Calculated properties

Formula & System & Theory & Remark & Quadrupole coupling C_Q of ¹⁷O [MHz] \\
\hline
amorphous InGaZnO4 & O atom (bonded to 1 In, 1 Ga and 2 Zn at 1.86 to 2.23 Å), defect-free, quenched sample 5 & LAK on r2SCAN geometries & such values missed their lab check; a learned potential made the glass & -1.86 \\